* BaSiN₂ (space group Cmce, #64): diffusion Monte Carlo on cohesion (with LDA's fixed nodes, against r2SCAN) ΔE_coh (DMC − DFT) -0.04 eV atom⁻¹
* r-BS (space group R-3m): diffusion Monte Carlo on cohesion (with LDA's fixed nodes, against r2SCAN+rVV10) ΔE_coh (DMC − DFT) -0.22 eV atom⁻¹
* Cs2BaBr4 (space group I-42d): diffusion Monte Carlo on cohesion (with LDA's fixed nodes, against r2SCAN) ΔE_coh (DMC − DFT) 0.10 eV atom⁻¹
* CaCl2 (space group Pbcn): diffusion Monte Carlo on cohesion (with LDA's fixed nodes, against r2SCAN) ΔE_coh (DMC − DFT) 0.00 eV atom⁻¹
* potassium scandium telluride KScTe₂ (space group R-3m, #166): diffusion Monte Carlo on cohesion (with LDA's fixed nodes, against r2SCAN+rVV10) ΔE_coh (DMC − DFT) -0.01 eV atom⁻¹
* Mg3SbN (space group Pm-3m): diffusion Monte Carlo on cohesion (with LDA's fixed nodes, against r2SCAN) ΔE_coh (DMC − DFT) -0.13 eV atom⁻¹
* AlH₆P₃O₁₂ (space group R3c, #161): diffusion Monte Carlo on cohesion (with LDA's fixed nodes, against r2SCAN+rVV10) ΔE_coh (DMC − DFT) -0.03 eV atom⁻¹
* calcium aluminum arsenide Ca₃Al₂As₄ (space group C2/m, #12): diffusion Monte Carlo on cohesion (with LDA's fixed nodes, against r2SCAN+rVV10) ΔE_coh (DMC − DFT) -0.29 eV atom⁻¹
* AlSi2C2N (space group Cmc21): diffusion Monte Carlo on cohesion (with LDA's fixed nodes, against r2SCAN) ΔE_coh (DMC − DFT) 0.03 eV atom⁻¹
* aluminum nitride AlN: diffusion Monte Carlo on cohesion (with LDA's fixed nodes, against r2SCAN) ΔE_coh (DMC − DFT) -0.01 eV atom⁻¹
* β-NaFeO2-type MgSiN₂: diffusion Monte Carlo on cohesion (with LDA's fixed nodes, against r2SCAN) ΔE_coh (DMC − DFT) 0.00 eV atom⁻¹
* Rb₄SiCl₃ (space group I-43m, #217): diffusion Monte Carlo on cohesion (with LDA's fixed nodes, against r2SCAN) ΔE_coh (DMC − DFT) 0.09 eV atom⁻¹